Computed values

crystal; system; functional; remark; initial-state Zn 1s binding-energy shift (relative to its element's mean in the defect-free film) [eV]; initial-state Zn 1s binding-energy shift (relative to the same atom without the defect) [eV]
amorphous form of InGaZnO4; "Zn atom (bonded to 4 O; 3.55 Å from the defect) at an O vacancy with one H 4.1 Å away (charge -1; as H on metal; the missing O was bonded to 2 Ga and 1 Zn; the metals nearest to the vacant site are In at 2.0 Å, In at 2.1 Å, In at 2.4 Å, Ga at 2.8 Å and Ga at 3.5 Å)"; r²SCAN; "not checked against measurements; a learned potential made the glass; it may ionize in a larger cell; metals trap two of the electrons, and in HSE06 such forms are almost never as stable as charge +1; without the cell's charged background, about 0.2 eV higher per unit of positive charge; with the core hole its sign may differ"; 0.40; -0.06
gallium zinc oxide (amorphous, 1 Ga per 5 Zn); "Zn atom (bonded to 4 O; to 5 O without the defect; 2.35 Å from the defect) at an O vacancy (charge +2; the missing O was bonded to 5 Zn; nearest metals Zn at 2.3 Å, Zn at 2.3 Å, Zn at 2.4 Å, Zn at 2.6 Å and Zn at 2.7 Å)"; r²SCAN; "not checked against measurements; a learned potential made the glass; includes a lasting rearrangement of the glass; without the cell's charged background, about 0.2 eV higher per unit of positive charge; with the core hole its sign may differ"; 0.21; 0.48